MgRuN2 (space group I-42d) | HSE06 | calculated band gap 0.00 eV
(100)-oriented Li2MgCl4 surface (space group Imma, No. 74) | r²SCAN+rVV10 | surface energy 0.39 J/m²
GaAlSe3 (space group I41/amd, No. 141) | r²SCAN+rVV10 | net moment 0.00 μB per atom
(010)-oriented Cs2CuAu2 surface (space group Cmce, No. 64) | r²SCAN+rVV10 | surface energy 0.19 J/m²
Sr3Ag2As3 (space group C2/c) | r2SCAN | bulk modulus 48 GPa
SrCu7Mn4GaGe3Se16 (space group P1, No. 1) | HSE06 | net moment 0.00 μB per atom
GaAl3Sb2As2 (space group P-4m2) | r²SCAN+rVV10 | calculated band gap 0.89 eV
Li2PdGeO4 (space group Pnnm, No. 58) | HSE06 | calculated least direct gap 1.35 eV | calculated band gap with spin-orbit coupling 0.57 eV
ZnSCl2 (space group R3, No. 146) | r2SCAN | net moment 0.00 μB per atom
PbHf2O6 (space group Pbcn, No. 60) | r2SCAN | calculated band gap 2.63 eV
Tm7P3S6 (space group P-31m, No. 162) | r²SCAN+rVV10 | density 6.59 g/cm³ | energy above competing phases 16 meV/atom
(01-13)-oriented RbZr2S3 surface (space group P-3m1, No. 164) | r2SCAN | work function 2.62 eV
NaCdInBr4 (space group Pnma, No. 62) | HSE06 | calculated band gap 3.12 eV
RbBaBiF6 (space group P3, No. 143) | r²SCAN+U | shear modulus 21 GPa | Young's modulus 56 GPa
BiB3O6 (space group Pca21) | DD-RSH-CAM with spin-orbit coupling | calculated excess of the least direct gap over the band gap by DD-RSH-CAM 0.04 eV
Ag7RhP8N16 (space group P2) | r²SCANh | energy of formation -0.16 eV per atom
Rb3PO4 (space group Pmmn, No. 59) | r2SCAN | calculated band gap 4.59 eV
(110)-oriented CdB2O4 surface (space group I-4, No. 82) | r2SCAN | surface energy 0.88 J/m²
W32Mo2N35 (space group Cmmm, No. 65) | r2SCAN | bulk modulus 362 GPa
Ba3ZrTi2N6 (space group Pmmn, No. 59) | r2SCAN | volume 16.7 Å³ per atom
AgPtO3 (space group Cmmm, No. 65) | r2SCAN | shear modulus 48 GPa | Young's modulus 133 GPa
Pt3Cd (space group Pm-3m), (221) surface | r2SCAN | surface energy 1.51 J/m²
AgMg6AlSn8(BO3)16 (space group R-3, No. 148), neutral vacancy on the oxygen sublattice (VO) | r2SCAN | change of the net moment by a vacancy 0.00 μB
Nb4AlC2 (space group P63/mmc) | r2SCAN | density 6.98 g/cm³ | energy above competing phases -5 meV/atom | cohesive energy 6.97 eV/atom | states at Fermi level 0.25 per eV per atom